Zn₂N [R-3m, #166] by optB88-vdW → formation energy from the elements 0.28 eV atom⁻¹